Formula & Space group & Functional & Remark & Formation energy referenced to the Cmc21 phases of MgHg₂S₃ and BeHg₂S₃ [meV per atom] \\
\hline
MgBeHg4S6 & Cm & revPBE0 & doubtful: it includes the strain energy of another functional's geometry & 8.517 \\